Simulation summary

r2SCAN+rVV10 predicts that the reaction Si2H5* → SiH2* + SiH3* (decomposition of an adsorbed fragment; the group's SiH3 moves to a surface Ge atom that is three or more bonds from its site, and its Si atom bonds to a surface Ge atom that is two bonds from its site) at the two atoms of one dimer (Ge-Si2H5 and Ge-H) on otherwise adsorbate-free Ge(001)-(2×1) (cell cross-section 2.56 nm² parallel to the surface) (remark: other bonds change too; the reference surface relaxed to a lower form) has a zero-point energy correction to the activation energy of -0.07 eV. r2SCAN+rVV10 predicts that the etch step (*Si)2(*SiCl)SiCl + Cl(g) → (*Si)(*SiCl)SiCl2 + *Si• (Cl• breaking the Si-Si back bond; biaxially strained by -2%) on dimer-reconstructed Si(100)-(2×1) surface with each dimer atom capped by one Cl (simulation cell with a 1.14 nm² cross-section parallel to the surface) (remark: the saddle may be that of another motion) has a zero-point energy correction to the activation barrier, measured from the initial state of the path of 0.00 eV. r2SCAN+rVV10 predicts that the reaction OH* + AcOH → OAc* + H2O (surface group's replacement) on hydroxylated (010) surface of β-Ga₂O₃ with terminal and bridging OH densities of 5.8 and 5.8 nm⁻², respectively (cell cross-section 1.37 nm² parallel to the surface) has a zero-point vibrational energy (ZPVE) correction to the barrier height, measured from the adsorbed state of -0.04 eV, a change in the transition-state energy on including ZPE, versus separated reactants of -0.03 eV, a zero-point energy correction to the adsorption energy before reaction of 0.01 eV and a ZPE(separated products) − ZPE(separated reactants) of -0.07 eV. r2SCAN+rVV10 gives the reaction N-H* + B(OMe)3 → N-B(OMe)2* + MeOH (first ligand exchange) on β-Si3N4(0001) with 6.0 NH2 and 6.0 NH per nm² (1.50 nm² cell) a ΔZPE (adsorbed reactants → transition state) of -0.10 eV, a vibrational zero-point contribution to the saddle-point energy relative to the reactants at infinite separation of -0.09 eV, a zero-point energy correction to the adsorption energy before reaction of 0.01 eV and a ZPE contribution to ΔE_rxn (separated products relative to separated reactants) of -0.04 eV. r2SCAN+rVV10 predicts that the reaction SiH2Cl* → SiH2* + Cl* (decomposition of an adsorbed fragment; the group's Cl moves to a surface Si atom that is three or more bonds from its site, and its Si atom bonds to a surface Si atom that is two bonds from its site) at the two atoms of one dimer (Si-SiH2Cl and Si-Cl) on otherwise clean Si₀.₅Ge₀.₅(001)(2×1) of an unrelaxed epilayer lattice-locked to silicon, −2.0% biaxial strain (cell cross-section 2.36 nm² parallel to the surface) (remark: one random arrangement of the alloy; the reference surface relaxed to a lower form) has a zero-point energy correction to the activation energy of -0.02 eV. r2SCAN+rVV10 predicts that the etch step *TiBr + *Br → TiBr2(g) (the Ti is an adatom, and takes Br from the terrace) on Br-covered Ti(0001) (0.8 Br atoms per nm² on the terrace) (simulation cell with a 1.19 nm² cross-section parallel to the surface) (remark: other bonds change too; r2SCAN+rVV10's magnetism here may be an artefact) has a ZPE correction to the activation energy of -0.01 eV. r2SCAN+rVV10 gives the reaction O-SiH3* + H2Se → O-SiH2(SeH)* + H2 (co-reactant's ligand exchange; following O-H* + SiH3(NiPr2) → O-SiH3* + HNiPr2; the grafted Si is bonded to one O of the surface) on α-cristobalite SiO₂(101) with a single-silanol density of 4.9 nm⁻² (calculated in a cell of 1.63 square nanometers) a ΔZPE (adsorbed reactants → transition state) of 0.02 eV, a vibrational zero-point contribution to the saddle-point energy relative to the reactants at infinite separation of 0.06 eV, a zero-point energy correction to the adsorption energy before reaction of 0.04 eV and a ZPE contribution to ΔE_rxn (separated products relative to separated reactants) of -0.08 eV. r2SCAN+rVV10 gives the ligand transfer F* + SiCl4 → Cl* + SiFCl3, which hands Cl to a top Ga atom (originally bonded to 3 N and 3 F) on F-covered GaN(0001) having three F atoms for each four uppermost Ga (simulation cell with a 1.40 nm² cross-section parallel to the surface) (remark: other bonds change too; the polar slab has an unscreened field) a ΔZPE of activation from the adsorbed state of 0.00 eV, a difference in zero-point vibrational energy between the transition state and the separated reactants of 0.00 eV and a ZPVE correction to ΔE_rxn (separated products relative to separated reactants) of 0.01 eV. r2SCAN+rVV10 gives the reaction GeH4(g) → GeH3* + H* (dissociative adsorption) at the two atoms of one dimer (bare As and bare As) on β phase of the clean GaAs(001)-c(4×4) surface (middle dimer of the dimer group, 1.28 nm² slab cell) a zero-point vibrational energy (ZPVE) correction to the barrier height, measured from the adsorbed state of -0.07 eV, a change in the transition-state energy on including ZPE, versus separated reactants of -0.04 eV and a zero-point energy correction to the adsorption energy before reaction of 0.03 eV. r2SCAN+rVV10 predicts that the reaction MoOCl4 → MoOCl3* + Cl* (dissociative adsorption) on bare Al(111) (1.10 nm² cell) (remark: a structure isn't fully relaxed; the saddle may be that of another motion) has a zero-point vibrational energy (ZPVE) correction to the barrier height, measured from the adsorbed state of 0.00 eV. r2SCAN+rVV10 gives the etch step CH3Cl(g) → CH3 (on 1 O) + Cl (on 1 Al), with the surface's O-Al and O-Al formed, and O-Al parted (CH3Cl breaking its C-Cl bond) on pristine amorphous Al₂O₃ (computational cell spanning 1.11 nm² in the surface plane) (remark: one patch of a glass that a learned potential made) a ZPE correction to Ea (adsorbed state → TS) of -0.06 eV, a transition-state ZPVE relative to that of the separated reactants of -0.01 eV, a ZPE correction to the reactant adsorption energy of 0.04 eV and a ΔZPE_rxn (separated reactants → product) of 0.05 eV. r2SCAN+rVV10 predicts that the etch step (*C)3SiH + H2O2(g) → (*C)2SiH(OH) + *C(OH) (H2O2 breaking the Si-C back bond) on 4H-SiC(0001):H (1 H per top Si) (computational cell spanning 0.98 nm² in the surface plane) (remark: a structure isn't fully relaxed; on the hexagonally stacked one of this polytype's two terraces; other bonds change too; the saddle covers only part of the step; the saddle may be that of another motion) has a zero-point correction to the activation barrier (from an intermediate) of 0.02 eV and a transition-state ZPVE relative to that of the separated reactants of -0.03 eV.